Relaxed structures from a DFT study of interstitial O near the interface of SiO2 on Si(001)

They can include metastable forms and reference structures, such as a clean host or a free molecule. Learned potentials proposed many of the starting structures, and made any amorphous part.

A periodic cell (H12O173Si332), relaxed in HSE06:
517
Lattice="12.1738 12.1738 0 -12.1738 12.1738 0 -0.3008 0.1299 29.8115" pbc="T T T"
O 0.97 8.332 0.034
O 0.97 20.505 0.034
O 5.984 6.081 0.133
Si -2.8 11.261 0.145
Si 9.373 11.266 0.13
O 5.985 18.257 0.133
O -8.348 13.552 0.252
O 3.825 13.552 0.255
Si 2.465 8.955 0.42
Si 2.464 21.129 0.422
O -1.736 10.113 0.521
O -1.736 22.293 0.51
Si 4.494 5.56 0.649
Si -9.9 13.099 0.568
Si 2.273 13.098 0.572
Si 4.495 17.735 0.649
Si -4.703 6.627 0.697
Si -0.445 7.685 0.656
Si -5.041 10.572 0.662
Si 7.133 10.574 0.654
Si -6.871 14.093 0.723
Si 5.304 14.091 0.724
Si -4.703 18.798 0.696
Si -0.447 19.86 0.654
Si -0.259 3.913 0.767
Si -0.259 16.088 0.768
Si -2.605 3.298 0.928
Si -2.604 15.471 0.93
O -2.298 12.502 1.031
O 9.87 12.506 1.021
Si -9.842 10.984 1.705
Si 2.333 10.982 1.706
Si 3.526 7.346 1.836
Si 3.526 19.519 1.837
Si -1.257 21.616 1.944
Si 1.126 2.437 1.973
Si -0.065 5.877 2.005
Si -4.959 8.595 1.959
Si 7.215 8.597 1.953
Si -1.254 9.437 1.953
Si -6.05 12.256 1.952
Si 6.125 12.253 1.952
Si 1.126 14.612 1.975
Si -0.066 18.053 2.006
Si -3.751 4.979 2.062
Si -7.345 15.916 2.081
Si 4.83 15.916 2.081
Si -3.751 17.152 2.064
Si -2.506 13.579 2.245
Si 9.666 13.577 2.24
Si 0.529 10.418 3.189
Si -7.991 11.563 3.166
Si 4.183 11.561 3.166
Si 0.526 22.593 3.185
Si 2.93 3.147 3.33
Si 1.775 6.647 3.274
Si -6.842 8.014 3.256
Si 5.333 8.016 3.252
Si 9.049 9.101 3.349
Si 2.93 15.322 3.33
Si 1.775 18.821 3.274
Si -1.916 5.563 3.407
Si -3.124 9.097 3.354
Si -5.526 16.465 3.425
Si 6.649 16.464 3.425
Si -1.917 17.739 3.408
Si -0.582 1.782 3.463
Si -4.361 12.868 3.457
Si 7.813 12.866 3.457
Si -0.582 13.96 3.467
Si 6 6.187 4.65
Si 1.138 8.551 4.56
Si -7.413 9.808 4.644
Si 4.759 9.806 4.645
Si -8.62 13.4 4.574
Si 3.554 13.4 4.573
Si 1.137 20.727 4.558
Si -1.288 3.681 4.7
Si 2.374 4.923 4.733
Si -6.174 6.184 4.654
Si -3.723 10.966 4.686
Si 8.449 10.966 4.687
Si -0.04 12.113 4.739
Si -1.288 15.859 4.704
Si 2.374 17.097 4.735
Si -0.042 24.286 4.739
Si -2.511 7.349 4.779
Si -4.962 14.664 4.802
Si 7.211 14.663 4.802
Si -2.512 19.527 4.776
Si 4.211 5.539 6.045
Si -0.64 7.977 6.032
Si 2.939 9.159 5.989
Si -5.57 10.375 6.023
Si 6.6 10.373 6.024
Si -10.386 12.788 6.026
Si 1.789 12.79 6.027
Si -6.835 14.016 6.029
Si 5.337 14.015 6.029
Si 4.21 17.708 6.049
Si -0.641 20.153 6.031
Si 2.939 21.335 5.985
Si -3.099 3.077 6.084
Si 0.529 4.309 6.052
Si -4.365 6.74 6.069
Si -1.905 11.562 6.058
Si 10.267 11.561 6.06
Si -3.101 15.255 6.086
Si 0.528 16.487 6.055
Si -4.367 18.918 6.065
Si 1.149 2.46 7.371
Si -3.733 4.905 7.415
Si -0.064 6.138 7.394
Si 3.574 7.355 7.39
Si -4.959 8.565 7.413
Si 7.211 8.564 7.416
Si -1.285 9.762 7.425
Si -9.809 10.971 7.386
Si 2.365 10.972 7.387
Si -6.179 12.206 7.383
Si 5.989 12.202 7.384
Si -2.497 13.411 7.401
Si 9.673 13.409 7.405
Si 1.148 14.637 7.372
Si -7.388 15.862 7.382
Si 4.783 15.856 7.389
Si -3.737 17.086 7.414
Si -0.066 18.316 7.396
Si 3.576 19.532 7.384
Si -1.288 21.935 7.427
Si -0.674 1.862 8.745
Si 2.964 3.091 8.732
Si -1.892 5.522 8.748
Si -7.993 11.582 8.745
Si -4.342 12.825 8.736
Si 7.824 12.819 8.737
Si -0.675 14.039 8.744
Si 2.959 15.262 8.742
Si -1.898 17.703 8.749
Si 1.759 18.906 8.75
Si 1.756 6.725 8.754
Si -6.774 7.941 8.766
Si 5.396 7.943 8.772
Si -3.121 9.15 8.773
Si 0.537 10.402 8.761
Si 4.176 11.582 8.752
Si 6.615 16.445 8.755
Si -5.565 16.457 8.756
Si -3.126 21.322 8.775
Si 0.537 22.575 8.761
Si -1.27 3.694 10.107
Si 2.369 4.896 10.117
Si -2.524 7.307 10.126
Si 1.128 8.553 10.088
Si -7.376 9.772 10.104
Si 4.789 9.772 10.113
Si -3.728 11.008 10.094
Si 8.437 11.002 10.095
Si -12.244 12.233 10.117
Si -0.069 12.238 10.115
Si -8.6 13.436 10.075
Si 3.561 13.43 10.091
Si 7.237 14.636 10.12
Si -4.928 14.651 10.112
Si -1.272 15.874 10.103
Si 2.375 17.082 10.113
Si -6.181 18.272 10.133
Si 6.006 18.267 10.12
Si -2.534 19.482 10.135
Si 1.127 20.727 10.091
Si -0.688 7.929 11.45
Si -9.214 9.146 11.424
Si 2.952 9.143 11.434
Si -5.552 10.402 11.447
Si 10.257 11.63 11.45
Si -6.772 14.033 11.43
Si 5.385 14.033 11.445
Si -3.101 3.1 11.466
Si 0.568 4.264 11.484
Si 4.169 5.501 11.511
Si -4.34 6.675 11.496
Si 6.611 10.405 11.455
Si -1.908 11.639 11.451
Si 1.747 12.848 11.481
Si -10.414 12.859 11.46
Si -3.103 15.299 11.471
Si 0.565 16.457 11.47
Si 4.191 17.67 11.498
Si -4.355 18.859 11.51
Si -0.692 20.1 11.453
Si -9.809 10.991 12.724
Si -0.03 6.103 12.801
Si 3.531 7.353 12.842
Si -4.958 8.553 12.761
Si 7.186 8.558 12.78
Si -1.332 9.774 12.751
Si 2.336 10.968 12.752
Si -6.161 12.237 12.801
Si 5.992 12.233 12.814
Si -2.485 13.488 12.815
Si 9.686 13.468 12.824
Si -7.373 15.817 12.832
Si -0.038 18.278 12.81
Si 3.568 19.527 12.815
Si -1.346 21.94 12.752
Si 1.177 2.465 12.911
Si -3.721 4.861 12.911
Si 1.185 14.67 12.892
Si 4.799 15.824 12.853
Si -3.717 17.059 12.933
Si 0.526 22.525 14.014
Si -6.767 7.984 14.13
Si -3.167 9.207 14.104
Si 8.981 9.217 14.112
Si 0.508 10.328 14.069
Si -8.008 11.574 14.101
Si 4.14 11.562 14.113
Si -4.338 12.93 14.142
Si 7.815 12.943 14.143
Si -0.68 1.846 14.248
Si -1.809 5.499 14.175
Si 1.738 6.7 14.238
Si 5.367 7.987 14.155
Si -0.678 14.096 14.213
Si -1.812 17.714 14.223
Si 1.783 18.844 14.192
Si -9.121 15.19 14.281
Si 3.039 15.204 14.299
Si -5.609 16.404 14.261
Si 6.581 16.403 14.27
Si -2.44 7.402 15.407
Si -3.748 11.092 15.421
Si 8.345 11.089 15.409
Si -0.076 12.161 15.39
Si 1.302 20.79 15.391
Si -6.186 6.173 15.467
Si 1.059 8.553 15.541
Si -7.264 9.832 15.487
Si 4.76 9.794 15.532
Si -6.236 18.331 15.473
Si -2.507 19.609 15.458
Si -0.114 24.24 15.467
Si -1.252 3.693 15.629
Si 2.489 4.893 15.593
Si -8.579 13.274 15.61
Si 3.6 13.281 15.609
Si 2.489 17.084 15.622
Si -5.046 14.568 15.716
Si 7.141 14.573 15.745
Si -1.259 15.895 15.659
Si -4.217 6.601 16.623
Si -4.282 18.749 16.634
O 0.25 20.71 16.64
Si -9.16 9.388 16.74
Si -1.844 11.442 16.708
Si 2.824 9.374 16.813
Si 6.425 10.933 16.755
Si -5.656 10.96 16.761
Si 10.196 11.44 16.771
Si -10.372 12.242 16.798
Si 1.786 12.296 16.779
Si -3.289 3.561 16.876
Si 0.678 4.295 16.92
Si -0.912 8.455 16.862
Si -3.323 15.715 16.87
Si 4.279 5.579 17.01
Si -6.635 13.216 16.988
Si 5.528 13.223 16.995
Si 0.648 16.562 16.965
Si 4.328 17.739 16.994
O -3.875 5.075 17.099
O -3.905 17.23 17.108
O -1.417 9.952 17.231
Si -1.266 20.662 17.163
O -9.756 10.809 17.277
O 2.317 10.842 17.317
O -1.782 22.156 17.503
O 0.395 5.733 17.624
O 0.293 18.01 17.623
H -7.4 16.531 17.711
H 4.823 16.502 17.669
H 9.975 12.467 17.822
O -4.297 7.643 17.874
H -2.09 12.318 17.883
O -4.378 19.784 17.894
O 1.064 3.29 18.146
O 3.063 8.434 18.148
O 6.867 10.154 18.142
O 1.248 12.999 18.144
O 3.162 20.593 18.067
O -5.274 10.158 18.154
O -10.867 12.886 18.209
O 1.049 15.591 18.221
O -2.966 3.12 18.419
O -0.817 7.827 18.364
O -3.072 15.193 18.404
Si 4.129 7.31 18.649
Si 4.19 19.464 18.623
O -1.229 19.916 18.599
Si -0.474 6.334 18.839
Si -5.115 8.678 18.793
Si 7.007 8.681 18.8
Si -0.608 18.461 18.887
Si 1.599 2.058 19.036
O -1.824 5.478 18.995
O -6.591 8.049 18.957
O 5.516 8.086 18.969
Si 1.569 14.296 19.034
O -1.839 17.448 18.973
Si -7.559 13.491 19.208
Si 4.585 13.513 19.207
O -8.966 14.344 19.248
O 3.181 14.367 19.238
Si -2.517 4.153 19.593
Si -2.597 16.187 19.598
O -7.854 12.002 19.816
O 4.293 12.023 19.817
O 3.704 6.718 20.125
O 3.729 18.897 20.1
O 0.394 6.331 20.179
O -4.312 8.813 20.183
O 7.822 8.831 20.182
O -6.518 14.255 20.186
O 5.613 14.288 20.19
O 0.309 18.45 20.194
O 0.776 1.963 20.427
O 0.756 14.133 20.426
O -3.834 16.747 20.44
O -1.414 3.405 20.466
O -3.776 4.633 20.454
O -1.535 15.429 20.501
H -10.048 10.993 20.604
H 2.111 11.004 20.617
O -6.121 17.896 20.814
O 6.072 17.904 20.806
H 2.384 20.044 21.003
H 2.394 7.959 21.073
O -3.497 11.136 21.143
O 8.706 11.145 21.13
Si -8.719 11.382 21.067
Si 3.443 11.394 21.073
O 10.575 13.046 21.13
O -4.151 13.643 21.143
O 7.985 13.635 21.095
Si -0.645 2.19 21.164
O -1.562 12.949 21.216
Si -0.654 14.299 21.197
Si 4.683 6.356 21.388
Si 4.691 18.524 21.375
Si -4.914 4.919 21.536
Si -4.06 9.674 21.527
Si 8.108 9.695 21.517
Si -5.623 14.177 21.53
Si 6.535 14.194 21.514
Si -4.941 17.069 21.541
Si 0.502 19.112 21.648
Si 0.53 6.952 21.657
O 1.699 8.058 21.728
O -7.969 10.102 21.706
O 4.196 10.11 21.702
Si -3.067 12.577 21.7
Si 9.102 12.61 21.655
O 1.691 20.197 21.652
O -0.857 7.653 22.065
O -5.499 15.671 22.133
O 6.706 15.685 22.111
O -0.86 19.847 22.074
O -7.163 7.684 22.212
O 5.026 7.7 22.203
O -8.837 12.523 22.212
O 3.332 12.53 22.223
O 3.981 5.235 22.31
O -5.462 9.76 22.306
O 6.707 9.804 22.301
O 3.984 17.395 22.282
O -2.98 9.024 22.512
O -2.998 21.201 22.505
O 0.794 5.694 22.636
Si -6.955 9.237 22.599
Si 5.222 9.254 22.594
O -6.326 13.228 22.647
O 5.843 13.252 22.644
O 0.774 17.87 22.644
O -0.408 2.651 22.696
O -0.391 14.821 22.704
O -4.411 5.815 22.786
O -4.409 17.97 22.775
O -2.21 4.57 23.2
Si -1.792 8.231 23.228
Si -7.85 13.304 23.217
Si 4.322 13.314 23.222
O -8.28 14.853 23.174
O 3.885 14.86 23.182
O -2.196 16.748 23.199
Si -1.808 20.415 23.229
O -3.157 12.65 23.315
O 9.036 12.696 23.271
Si 3.868 4.229 23.572
Si 3.867 16.413 23.564
Si -1.175 3.506 23.835
Si -1.169 15.678 23.835
Si -3.224 5.639 23.869
Si -3.223 17.808 23.862
O -2.449 7.031 24.1
O -2.465 19.209 24.093
Si 1.077 5.307 24.167
O -0.906 9.143 24.235
O -7.185 9.416 24.199
O 4.992 9.418 24.195
Si 1.07 17.486 24.172
O -0.926 21.325 24.241
O 2.451 4.496 24.282
O 2.455 16.693 24.276
O -0.872 12.418 24.492
O 11.297 12.415 24.486
Si -2.326 13.1 24.615
Si 9.846 13.107 24.597
O 5.037 16.711 24.646
O -2.075 2.519 24.737
O -0.091 4.32 24.711
O -7.944 12.628 24.691
O 4.236 12.634 24.696
O -2.084 14.691 24.723
O -0.086 16.486 24.72
O -7.138 16.697 24.658
O 1.144 6.658 25.032
O -10.486 11.996 24.981
O 1.694 11.997 24.984
O 1.132 18.837 25.036
O 4.805 7.054 25.156
O 4.797 19.233 25.166
O -3.768 5.102 25.282
O -3.768 17.27 25.276
Si -6.743 8.512 25.472
Si 5.431 8.508 25.465
O -5.12 8.507 25.636
O 7.054 8.506 25.633
Si -11.958 12.154 25.631
Si 0.222 12.152 25.634
Si -0.998 9.367 25.845
Si -9.097 12.278 25.773
Si 3.083 12.28 25.777
Si 4.945 5.609 25.854
O -3.092 12.642 25.936
O 9.058 12.627 25.9
Si 4.943 17.785 25.853
Si -1.005 21.545 25.851
O -2.586 9.414 26.121
O -2.591 21.589 26.136
O -0.246 10.739 26.308
O -0.252 22.917 26.31
Si 1.124 7.367 26.479
O 2.258 8.519 26.512
Si 1.121 19.544 26.483
O 2.259 20.692 26.515
O 0.316 1.304 26.6
O -0.304 8.124 26.635
Si -4.101 9.271 26.643
Si 8.066 9.269 26.648
O 0.32 13.475 26.604
O -0.305 20.304 26.64
O -8.88 11.007 26.74
O 3.302 11.006 26.739
O -9.266 13.567 26.746
Si -4.416 17.242 26.748
O -5.889 17.895 26.735
O 6.281 17.898 26.735
Si -4.419 5.072 26.753
O 3.685 5.222 26.766
O -4.701 10.764 26.834
O 7.464 10.761 26.839
O 2.911 13.566 26.753
O 3.685 17.387 26.764
O -7.366 8.992 26.89
O 4.807 8.983 26.885
Si -3.881 12.103 27.214
Si 8.288 12.103 27.198
O -4.701 15.727 27.211
O 7.469 15.731 27.212
Si -8.862 9.484 27.267
Si 3.313 9.481 27.265
Si -10.613 14.097 27.48
Si 1.563 14.096 27.484
O 1.755 3.544 27.637
O 1.399 6.199 27.586
O 1.755 15.717 27.641
O 1.4 18.373 27.586
Si 2.489 4.999 27.816
O -3.453 5.89 27.769
O -4.886 13.215 27.791
O 7.29 13.22 27.779
Si 2.489 17.172 27.817
O -3.45 18.062 27.764
O -4.007 8.48 28.046
O -4.018 20.648 28.05
O -2.844 11.727 28.391
O 9.332 11.735 28.375
Si -4.878 14.696 28.432
Si 7.296 14.696 28.43
Si -3.437 7.159 28.807
Si -3.438 19.328 28.805
O -9.167 9.391 28.856
O 3.008 9.388 28.853
O -10.887 13.388 28.91
O 1.287 13.387 28.915
H -0.165 4.277 29.168
H -6.126 10.488 29.23
H 6.04 10.49 29.227
H -0.166 16.45 29.169
O 3.176 5.168 29.275
O -1.911 7.428 29.348
O -6.271 14.778 29.268
O 5.903 14.772 29.268
O 3.178 17.345 29.275
O -1.913 19.602 29.346
O -3.612 14.994 29.382
O 8.562 14.994 29.379
